{"compound": "(100)-oriented tetragonal CaCuAl surface", "space_group": "I4/mmm", "system": "4.3 Å thin film", "method": "MS0", "DOS near E_F (about ±0.2 eV) [states/eV per atom]": 0.753}
{"compound": "NbIrB3", "space_group": "Cmcm", "system": "(001) surface, 7.9 Å film", "method": "DFT-PBEsol", "DOS near E_F (about ±0.2 eV) [states/eV per atom]": 0.319}
{"compound": "Zr3NbC2N2", "space_group": "R-3m", "system": "(11-20) surface, 8.1 Å film", "method": "r2SCAN+SOC", "DOS near E_F (about ±0.2 eV) [states/eV per atom]": 0.366}
{"compound": "Y3Se2", "space_group": "R-3m", "system": "(11-20) surface, 7.8 Å film", "method": "optPBE-vdW", "DOS near E_F (about ±0.2 eV) [states/eV per atom]": 0.974}
{"compound": "(100)-oriented tetragonal YbAu2Si2 surface", "space_group": "I4/mmm", "system": "6.4 Å thin film", "method": "HSE03", "remark": "doubtful", "DOS near E_F (about ±0.2 eV) [states/eV per atom]": 0.319}
{"compound": "Hf2Ga5", "space_group": "P4/mbm", "system": "(100) surface, 9.3 Å film", "method": "DFT-r2SCAN", "DOS near E_F (about ±0.2 eV) [states/eV per atom]": 0.684}
{"compound": "tetragonal Co2PdAl3", "space_group": "P4/mmm", "method": "GAM", "DOS near E_F (about ±0.2 eV) [states/eV per atom]": 0.426}
{"compound": "(010)-oriented monoclinic Au3In2Sn surface", "space_group": "P2_1/m", "system": "7.7 Å thin film", "method": "HSE03", "remark": "doubtful", "DOS near E_F (about ±0.2 eV) [states/eV per atom]": 0.351}
{"compound": "(101)-oriented tetragonal HfTa2Ge2 surface", "space_group": "P4/mbm", "system": "12.5 Å thin film", "method": "DFT-HSE06", "DOS near E_F (about ±0.2 eV) [states/eV per atom]": 0.321}
{"compound": "Zr2NbBi", "space_group": "P4/mmm", "system": "(110) surface, 15.5 Å film", "method": "HSE03", "DOS near E_F (about ±0.2 eV) [states/eV per atom]": 0.630}
{"compound": "(100)-oriented monoclinic V3Co7 surface", "space_group": "C2/m", "system": "6.2 Å thin film", "method": "DFT (LDA)", "remark": "doubtful", "DOS near E_F (about ±0.2 eV) [states/eV per atom]": 0.914, "electron spin polarization in an energy window around E_F [%]": -34.88, "maximum spin magnetic moment on a single atom [μB]": 0.981}
{"compound": "PtNiZn3", "space_group": "C2/c", "system": "(001) surface, 8.6 Å film", "method": "WC", "DOS near E_F (about ±0.2 eV) [states/eV per atom]": 0.400}
{"compound": "monoclinic Ni2Se3S", "space_group": "C2/m", "system": "two-dimensional structure, 2 layers thick", "method": "MS0", "DOS near E_F (about ±0.2 eV) [states/eV per atom]": 0.449}
{"compound": "(11-20)-oriented rhombohedral TiVC surface", "space_group": "R3m", "system": "7.5 Å thin film", "method": "DFT-r2SCAN", "DOS near E_F (about ±0.2 eV) [states/eV per atom]": 0.855}
{"compound": "YNi2Al2", "space_group": "I4/mmm", "method": "r2SCAN+rVV10", "DOS near E_F (about ±0.2 eV) [states/eV per atom]": 0.620}
{"compound": "rhombohedral Au (gold)", "space_group": "R-3m", "system": "(0001) surface plane, 4.8 Å thin film", "method": "rev-vdW-DF2", "DOS near E_F (about ±0.2 eV) [states/eV per atom]": 0.316}
{"compound": "rhombohedral La2NiCuO6", "space_group": "R-3", "method": "DFT-HSE06", "DOS near E_F (about ±0.2 eV) [states/eV per atom]": 0.235}
{"compound": "(001)-oriented tetragonal CrAl8 surface", "space_group": "I4/mmm", "system": "5.9 Å thin film", "method": "DFT-PBEsol", "DOS near E_F (about ±0.2 eV) [states/eV per atom]": 0.667, "electron spin polarization in an energy window around E_F [%]": 5.86, "maximum spin magnetic moment on a single atom [μB]": 3.236}
{"compound": "monoclinic In2Sb2S3Te3", "space_group": "Pm", "system": "two-dimensional structure, 2 layers thick", "method": "r2SCAN+rVV10", "DOS near E_F (about ±0.2 eV) [states/eV per atom]": 0.179}
{"compound": "tetragonal MnNi2Zn", "space_group": "I4/mmm", "method": "WC", "DOS near E_F (about ±0.2 eV) [states/eV per atom]": 0.458, "⟨v_F⟩ [10⁵ m/s]": 4.758, "electron spin polarization in an energy window around E_F [%]": 4.29, "maximum spin magnetic moment on a single atom [μB]": 3.308}
{"compound": "(10-10)-oriented rhombohedral BaAu6Ge surface", "space_group": "R-3m", "system": "9.8 Å thin film", "method": "DFT-PBEsol", "DOS near E_F (about ±0.2 eV) [states/eV per atom]": 0.356}
{"compound": "(010)-oriented orthorhombic AuAg5Zn6 surface", "space_group": "Cmmm", "system": "19.7 Å thin film", "method": "DFT-HSE06", "DOS near E_F (about ±0.2 eV) [states/eV per atom]": 0.231}
{"compound": "tetragonal Mg4ScRh5", "space_group": "P4/mmm", "method": "r2SCAN+SOC", "remark": "doubtful", "DOS near E_F (about ±0.2 eV) [states/eV per atom]": 0.504}
{"compound": "(001)-oriented tetragonal Pt2Ni surface", "space_group": "I4/mmm", "system": "16.5 Å thin film", "method": "DFT-HSE06", "DOS near E_F (about ±0.2 eV) [states/eV per atom]": 0.365, "electron spin polarization in an energy window around E_F [%]": -21.77, "maximum spin magnetic moment on a single atom [μB]": 1.359}